With r2SCAN+U, we obtain for scheelite-type strontium molybdate [#88] a density ρ of 4.68 g/cm3 and a signed distance to the hull of all other phases (positive above) of -251 meV atom⁻¹. Measurements on it find a density of 4.662 g/cm³ (298 K).
Calculations on intermetallic FeNi2 [#139] with DFT (r2SCAN) yield a density ρ of 8.76 g/cm3, a signed distance to the hull of all other phases (positive above) of 50 meV atom⁻¹, a cohesive energy of 4.73 eV/atom and a DOS at the Fermi level of 0.61 per eV per atom. When FeNi2 (awaruite, Pm-3m) is measured, the density is 8.1 g/cm³ (natural mineral, specific gravity, minor Co, S and SiO2).
With DFT (r2SCAN), we obtain for YAl2Si2 (yttrium aluminum silicide) [#164] a density ρ of 3.30 g/cm3, a signed distance to the hull of all other phases (positive above) of -12 meV atom⁻¹, a cohesive energy of 4.54 eV/atom and a DOS at the Fermi level of 0.31 per eV per atom.
With DFT (r2SCAN), we obtain for PrPaO4 (praseodymium protactinium oxide) [#166] a density ρ of 8.65 g/cm3 and a signed distance to the hull of all other phases (positive above) of -210 meV atom⁻¹.
Calculations on YZrF7 (yttrium zirconium fluoride) [#4] with DFT (r2SCAN) yield a density ρ of 3.73 g/cm3, a signed distance to the hull of all other phases (positive above) of 19 meV atom⁻¹ and a cohesive energy of 6.00 eV/atom.
With DFT (r2SCAN), we obtain for RbLaZr7O16 (rubidium lanthanum zirconium oxide) [#146] a density ρ of 5.75 g/cm3, a signed distance to the hull of all other phases (positive above) of 14 meV atom⁻¹ and a cohesive energy of 7.20 eV/atom.
Calculations on CuBeTe2 (copper beryllium telluride) [#122] with optB86b-vdW yield a density ρ of 5.73 g/cm3, a signed distance to the hull of all other phases (positive above) of 67 meV atom⁻¹ and a DOS at the Fermi level of 0.71 per eV per atom.
With DFT (r2SCAN), we obtain for BaAu2Sn [P63/mmc] a density ρ of 9.67 g/cm3, a signed distance to the hull of all other phases (positive above) of 96 meV atom⁻¹, a cohesive energy of 3.65 eV/atom and a DOS at the Fermi level of 0.40 per eV per atom.
With DFT (r2SCAN), we obtain for MnReO5 [P-1] a density ρ of 6.91 g/cm3, a signed distance to the hull of all other phases (positive above) of 70 meV atom⁻¹ and a cohesive energy of 5.38 eV/atom.
Calculations on TaIrSi [F-43m] with DFT (r2SCAN) yield a density ρ of 12.88 g/cm3 and a cohesive energy of 7.39 eV/atom.
Calculations on AgCuAl2O4 (silver copper aluminum oxide) [#15] with r2SCAN+rVV10 yield a density ρ of 5.80 g/cm3 and a cohesive energy of 5.54 eV/atom.
Calculations on intermetallic CuAu2 [#139] with DFT (r2SCAN) yield a density ρ of 16.27 g/cm3, a signed distance to the hull of all other phases (positive above) of -5 meV atom⁻¹, a cohesive energy of 3.63 eV/atom and a DOS at the Fermi level of 0.28 per eV per atom.
Calculations on Ba2PbMoO6 (barium lead molybdenum oxide) [#14] with r2SCAN+rVV10 yield a density ρ of 7.04 g/cm3, a signed distance to the hull of all other phases (positive above) of 73 meV atom⁻¹ and a cohesive energy of 5.53 eV/atom.
With r2SCAN+rVV10, we obtain for Ir4Pt2PbLiNaB7N7Te12 [#143] a density ρ of 7.44 g/cm3, a signed distance to the hull of all other phases (positive above) of 91 meV atom⁻¹ and a cohesive energy of 5.23 eV/atom.
With hybrid DFT (HSE06), we obtain for W11TeO36 [#99] a density ρ of 6.87 g/cm3.
Calculations on TcZn3In8Sn4Sb16 [P-4m2] with r2SCAN+rVV10 yield a density ρ of 5.74 g/cm3, a signed distance to the hull of all other phases (positive above) of 81 meV atom⁻¹, a cohesive energy of 2.92 eV/atom and a DOS at the Fermi level of 0.11 per eV per atom.
With DFT (r2SCAN), we obtain for Li31CmPO8Cl15 [#99] a density ρ of 2.47 g/cm3, a signed distance to the hull of all other phases (positive above) of 62 meV atom⁻¹ and a cohesive energy of 3.71 eV/atom.
Calculations on Na2MgCl4 (sodium magnesium chloride) [#74] with r2SCAN+rVV10 yield a density ρ of 2.09 g/cm3, a signed distance to the hull of all other phases (positive above) of 38 meV atom⁻¹ and a cohesive energy of 3.48 eV/atom.
With DFT (r2SCAN), we obtain for Cu2Rb2TeS [#59] a density ρ of 3.68 g/cm3, a signed distance to the hull of all other phases (positive above) of 23 meV atom⁻¹ and a cohesive energy of 3.18 eV/atom.
With DFT (r2SCAN), we obtain for CsScZr2N4 (cesium scandium zirconium nitride) [#166] a density ρ of 5.94 g/cm3, a signed distance to the hull of all other phases (positive above) of 16 meV atom⁻¹ and a cohesive energy of 6.01 eV/atom.
With r2SCAN+U, we obtain for AlMoO5 (aluminum molybdenum oxide) [#15] a density ρ of 3.57 g/cm3 and a signed distance to the hull of all other phases (positive above) of 186 meV atom⁻¹.
With DFT (r2SCAN), we obtain for CaMgGa4Te8 [P-4] a density ρ of 4.70 g/cm3, a signed distance to the hull of all other phases (positive above) of 58 meV atom⁻¹ and a cohesive energy of 3.04 eV/atom.
Calculations on Bi2O3 [Ia-3] with DFT (r2SCAN) yield a density ρ of 9.02 g/cm3 and a cohesive energy of 3.79 eV/atom. Experiment gives Bi2O3 (P21/c) a cohesive energy of 3.61 eV per atom (heats of formation). Experiment gives Bi2O3 (α, P21/c) a density of 9.2 g/cm³ (directly measured density).
With DFT (r2SCAN), we obtain for W3TiLiSi8N16 [#160] a density ρ of 5.62 g/cm3, a cohesive energy of 6.11 eV/atom and a DOS at the Fermi level of 0.142 per eV per atom.